Simulation summary

1. hcp ruthenium (P6_3/mmc), nearest-neighbor Re_Ru–V_Ru pair, minimum-energy geometry along the jump path: RPBE (remark: a rival form or path lies close; the same calculation in PBEsol missed its lab check) relaxation volume ΔV_rel -3.0 Å3